Computed values

| Crystal | Symmetry | Case | Method | Result |
|---|---|---|---|---|
| CaAl2Sb2O7 | R-3 | temperature: 900, bands: hse06, carriers: electrons, doping: 19 | AMSET without the carriers' screening of phonons (r2SCAN's bands fitted to HSE06's, with spin-orbit coupling) | n-type Seebeck coefficient S (10¹⁹ cm⁻³, 900 K, AMSET) -495 μV K⁻¹; n-type PF_max at 900 K calculated with AMSET 4.7 μW/(cm K²); AMSET power factor at 900 K and optimal electron doping along the most favourable axis 7.0 μW/(cm K²); best-to-worst-axis S²σ ratio at 900 K from AMSET, at the electron concentration that maximizes the best-axis S²σ 134.7; peak n-type ZT at 900 K with an assumed lattice thermal conductivity 0.36 |
| In3AlSb4 | I-42m | - | AMSET without the carriers' screening of phonons (r2SCAN's bands fitted to HSE06's, with spin-orbit coupling) | n-type Seebeck coefficient S (10¹⁹ cm⁻³, 900 K, AMSET) -165 μV K⁻¹; intrinsic electron–polar-phonon scattering rate at 900 K 16.4 per ps |
| stannite-type Cu2CdSiTe4 | - | - | AMSET without the carriers' screening of phonons (r2SCAN's bands fitted to HSE06's, with spin-orbit coupling) | n-type Seebeck coefficient S (10¹⁹ cm⁻³, 900 K, AMSET) -332 μV K⁻¹; intrinsic electron–polar-phonon scattering rate at 900 K 51.1 per ps |
| In4AsP3 | Amm2 | - | AMSET without the carriers' screening of phonons (r2SCAN's bands fitted to HSE06's, with spin-orbit coupling) | n-type Seebeck coefficient S (10¹⁹ cm⁻³, 900 K, AMSET) -142 μV K⁻¹; intrinsic electron–polar-phonon scattering rate at 900 K 34.3 per ps; POP share of the total electron scattering rate at 900 K (pure crystal) 93 %; electrical conductivity at an electron concentration of 10¹⁹ cm⁻³ and 900 K (AMSET) 475 S/cm |
| Zn2SnSiAs4 | I-4 | - | AMSET without the carriers' screening of phonons (r2SCAN's bands fitted to HSE06's, with spin-orbit coupling) | n-type Seebeck coefficient S (10¹⁹ cm⁻³, 900 K, AMSET) -303 μV K⁻¹; intrinsic electron–polar-phonon scattering rate at 900 K 29.8 per ps; POP share of the total electron scattering rate at 900 K (pure crystal) 81 %; electrical conductivity at an electron concentration of 10¹⁹ cm⁻³ and 900 K (AMSET) 246 S/cm |
| Mg2Ge2As3P | C2 | temperature: 900, carriers: electrons, doping: 19 | AMSET, without screening, in r2SCAN with spin-orbit coupling | n-type Seebeck coefficient S (10¹⁹ cm⁻³, 900 K, AMSET) -492 μV K⁻¹ |
| Cd2Zn2Te3Se | C2 | - | AMSET without the carriers' screening of phonons (r2SCAN's bands fitted to HSE06's, with spin-orbit coupling) | n-type Seebeck coefficient S (10¹⁹ cm⁻³, 900 K, AMSET) -183 μV K⁻¹; intrinsic electron–polar-phonon scattering rate at 900 K 95.1 per ps; POP share of the total electron scattering rate at 900 K (pure crystal) 94 % |
| As2Te2Se | R-3m | temperature: 900, carriers: electrons, doping: 19 | AMSET, without screening, in r2SCAN with spin-orbit coupling | n-type Seebeck coefficient S (10¹⁹ cm⁻³, 900 K, AMSET) -378 μV K⁻¹ |
| MgGa2SnN4 | Pc | temperature: 900, bands: hse06, carriers: electrons, doping: 19 | AMSET without the carriers' screening of phonons (r2SCAN's bands fitted to HSE06's, with spin-orbit coupling) | n-type Seebeck coefficient S (10¹⁹ cm⁻³, 900 K, AMSET) -220 μV K⁻¹; n-type PF_max at 900 K calculated with AMSET 5.1 μW/(cm K²); AMSET power factor at 900 K and optimal electron doping along the most favourable axis 5.3 μW/(cm K²); best-to-worst-axis S²σ ratio at 900 K from AMSET, at the electron concentration that maximizes the best-axis S²σ 1.1; peak n-type ZT at 900 K with an assumed lattice thermal conductivity 0.34 |
| Cu2Al2Te3Se | C2 | - | AMSET without the carriers' screening of phonons (r2SCAN's bands fitted to HSE06's, with spin-orbit coupling) | n-type Seebeck coefficient S (10¹⁹ cm⁻³, 900 K, AMSET) -284 μV K⁻¹; intrinsic electron–polar-phonon scattering rate at 900 K 54.2 per ps; POP share of the total electron scattering rate at 900 K (pure crystal) 93 % |
| Ag2InGaSe4 | I-4 | - | AMSET without the carriers' screening of phonons (r2SCAN's bands fitted to HSE06's, with spin-orbit coupling) | n-type Seebeck coefficient S (10¹⁹ cm⁻³, 900 K, AMSET) -182 μV K⁻¹; intrinsic electron–polar-phonon scattering rate at 900 K 81.3 per ps; POP share of the total electron scattering rate at 900 K (pure crystal) 93 % |
| CuAlTe2 | I-42d | temperature: 900, carriers: electrons, doping: 19 | AMSET, without screening, in r2SCAN with spin-orbit coupling | n-type Seebeck coefficient S (10¹⁹ cm⁻³, 900 K, AMSET) -496 μV K⁻¹ |